Computed values

Task: estimate the rev-vdW-DF2 result for Rh(CH2CHCH2)3* → Rh(CH2CHCH2)2* + CH2CHCH2* on NH-precovered Rh(111) (3.8 NH/nm²) (surface cell area 1.57 nm²) (remark: this method missed its lab check on clean surfaces' barriers; only an estimate, as no saddle converged).
Answer: intrinsic activation energy of the surface step, from the adsorbed reactant 0.47 eV

Task: estimate the RPBE//rev-vdW-DF2 result for the reaction SiBr(CH3)3* → Si(CH3)3* + Br* on W(110).
Answer: intrinsic activation energy of the surface step, from the adsorbed reactant 0.57 eV and transition-state energy relative to the gas-phase reactant 0.66 eV

Task: estimate the rev-vdW-DF2 result for the reaction cyclo[CH(SiH3)CHCHCHCH]* → (Cp)* + SiH3* on Si-terminated NiSi2(111) (remark: this method missed its lab check).
Answer: intrinsic activation energy of the surface step, from the adsorbed reactant 1.37 eV and transition-state energy relative to the gas-phase reactant 0.04 eV

Task: estimate the optB88-vdW//rev-vdW-DF2 result for the reaction Mo((CH3)3CN)2(N(CH3)2)2(NH)* → Mo((CH3)3CN)2(HN(CH3)2)(N(CH3)2)N* on Mo/N-terminated β-Mo2N(001) (remark: the same calculation in rev-vdW-DF2 missed its lab check; further bonds break past the saddle).
Answer: intrinsic activation energy of the surface step, from the adsorbed reactant 0.99 eV

Q: What does rev-vdW-DF2 give for CHNHC* → CHNC* + H* on Ru(10-11) (remark: this method missed its lab check)?
A: The intrinsic activation energy of the surface step, from the adsorbed reactant is 1.10 eV.

Task: estimate the RPBE//rev-vdW-DF2 result for the surface step SiHI2(ads) → SiI2(ads) + H(ads) on CsCl-structured RuSi(110) with mixed Ru/Si termination (remark: the top lies below the separated reactants or products).
Answer: intrinsic activation energy of the surface step, from the adsorbed reactant 0.56 eV

Q: What does optB88-vdW//rev-vdW-DF2 give for *MoO2Br2 → *MoO2Br + *Br on Mo(110) predosed with bromine to 3.6 atoms nm⁻² (surface cell area 1.12 nm²) (remark: the same calculation in rev-vdW-DF2 missed its lab check on clean surfaces' barriers; the layer rearranges into a higher form than its reference, and a lower one may exist; it may split as it lands; the saddle has no imaginary mode on a rigid slab)?
A: The intrinsic activation energy of the surface step, from the adsorbed reactant is 0.27 eV.

Q: What does rev-vdW-DF2 give for the reaction CoCp(CO)2* → Co(cyclo[CCHCHCHCH])(CO)2* + H* on Si-terminated CoSi2(111) precovered with 1.3 Co(Cp) per nm² (surface cell area 1.49 nm²) (remark: this method missed its lab check on clean surfaces' barriers; an adsorbed state may be short-lived)?
A: The intrinsic activation energy of the surface step, from the adsorbed reactant is 0.74 eV.

Task: estimate the RPBE//rev-vdW-DF2 result for the elementary step BN(C(CH3)(NCH3))(CH3)* → B* + Me-amd* over Cu(111) (Me-amd: N,N'-dimethylacetamidinate).
Answer: intrinsic activation energy of the surface step, from the adsorbed reactant 2.42 eV

Task: estimate the r²SCAN+rVV10//rev-vdW-DF2 result for N2* → 2 N* on Co(0001) (remark: the same calculation in rev-vdW-DF2 missed its lab check).
Answer: intrinsic activation energy of the surface step, from the adsorbed reactant 1.97 eV and transition-state energy relative to the gas-phase reactant 1.38 eV

Q: What does r²SCAN+rVV10//rev-vdW-DF2 give for the reaction Ti(N(CH3)2)Cl2* → Ti(N(CH3)2)Cl* + Cl* on Si-terminated C54-TiSi2(111) (remark: the same calculation in rev-vdW-DF2 missed its lab check)?
A: The intrinsic activation energy of the surface step, from the adsorbed reactant is 0.50 eV.

Task: estimate the optB88-vdW//rev-vdW-DF2 result for the reaction CH2OH* → CHOH* + H* on Al-terminated γ-TiAl(110) (remark: the same calculation in rev-vdW-DF2 missed its lab check).
Answer: intrinsic activation energy of the surface step, from the adsorbed reactant 0.97 eV

Task: estimate the RPBE//rev-vdW-DF2 result for dissociation of adsorbed CH2C into CHC* and H* on Si-terminated Mo3Si(110).
Answer: intrinsic activation energy of the surface step, from the adsorbed reactant 1.20 eV

Q: What does rev-vdW-DF2 give for the reaction HI* → H* + I* on Al-terminated θ-CuAl2(001) precovered with 13.7 O per nm² (surface cell area 1.46 nm²) (remark: this method missed its lab check on clean surfaces' barriers; the surface itself rearranges; the layer rearranges into a lower form than its reference; an adsorbed state may be short-lived; the layer has a lower arrangement that the search missed; the barrier may be far too high, as the path may not begin at the reactant's lowest pose; the saddle has no imaginary mode on a rigid slab; counts from the reactant's rearranged layer; the top may be too high, as its layer is in a higher form than the reactant's; may include a further rebuilding of the surface; the saddle is mainly another motion than the bond's breaking)?
A: The intrinsic activation energy of the surface step, from the adsorbed reactant is 0.96 eV.

Task: estimate the RPBE//rev-vdW-DF2 result for the bond-breaking step that turns adsorbed CH3CH2CH2 into adsorbed CH3CHCH2 plus hydrogen adatom on Al/Co-terminated CoAl(110).
Answer: intrinsic activation energy of the surface step, from the adsorbed reactant 0.33 eV

Q: What does optB88-vdW//rev-vdW-DF2 give for CH3CH2CH3_ad → CH3CH2CH2_ad + H_ad on the (010) facet of ScSi terminated by both Sc and Si (axis lengths c < a < b) (remark: the same calculation in rev-vdW-DF2 missed its lab check; the program warned about an electronic state)?
A: The intrinsic activation energy of the surface step, from the adsorbed reactant is 1.21 eV and the transition-state energy relative to the gas-phase reactant is 0.64 eV.

Task: estimate the optB88-vdW//rev-vdW-DF2 result for SiFCH3* → CH3* + SiF* on Si-terminated NbSi2(10-12) (remark: the same calculation in rev-vdW-DF2 missed its lab check).
Answer: intrinsic activation energy of the surface step, from the adsorbed reactant 0.95 eV

Task: estimate the rev-vdW-DF2 result for C2H4* → CH2CH* + H* on Ir(111) (remark: this method missed its lab check).
Answer: intrinsic activation energy of the surface step, from the adsorbed reactant 0.28 eV and transition-state energy relative to the gas-phase reactant -1.11 eV

Q: What does r²SCAN+rVV10//rev-vdW-DF2 give for the reaction cyclo[C(CHC)CCHCHCH]* → cyclo[CCCHCHCH]* + CHC* on Al-terminated RuAl(100) (remark: the same calculation in rev-vdW-DF2 missed its lab check)?
A: The intrinsic activation energy of the surface step, from the adsorbed reactant is 1.21 eV.

Task: estimate the r²SCAN+rVV10//rev-vdW-DF2 result for cyclo[CH2CH2CH2CH2CH2CH]* → cyclo[CH2CH2CH2CH2CHCH]* + H* on Ni(111) (remark: the same calculation in rev-vdW-DF2 missed its lab check).
Answer: intrinsic activation energy of the surface step, from the adsorbed reactant 0.32 eV

Q: What does optB88-vdW//rev-vdW-DF2 give for the decomposition step of surface-bound cyclic C(CH2CH3)(SiI3)CHCHCHCH to cyclic C(CH2CH3)(SiI2)CHCHCHCH plus adsorbed I on Ni/Si-terminated NiSi(111) (remark: the same calculation in rev-vdW-DF2 missed its lab check; the barrier may be too low, as DFT didn't follow the whole path)?
A: The intrinsic activation energy of the surface step, from the adsorbed reactant is 0.50 eV and the transition-state energy relative to the gas-phase reactant is -1.36 eV.

Task: estimate the r²SCAN+rVV10//rev-vdW-DF2 result for dissociation of adsorbed Co(CH2CHCH) into Co* and CH2CHCH* on Co/Si-terminated CoSi(100) (remark: the same calculation in rev-vdW-DF2 missed its lab check; the energy of spin polarization is rev-vdW-DF2's; may be too high, as its change with spin is borrowed; the slab's lower magnetic state isn't used).
Answer: intrinsic activation energy of the surface step, from the adsorbed reactant 1.61 eV

Q: What does r²SCAN+rVV10//rev-vdW-DF2 give for P2* → 2 P* on Si-terminated IrSi(011) (b < a < c setting) (remark: the same calculation in rev-vdW-DF2 missed its lab check)?
A: The intrinsic activation energy of the surface step, from the adsorbed reactant is 0.79 eV.

Q: What does r²SCAN+rVV10//rev-vdW-DF2 give for the surface reaction SiH4* → SiH3* + H* on the Si-terminated PtSi(011) surface (axes b < a < c) (remark: the same calculation in rev-vdW-DF2 missed its lab check)?
A: The intrinsic activation energy of the surface step, from the adsorbed reactant is 0.30 eV and the transition-state energy relative to the gas-phase reactant is 0.06 eV.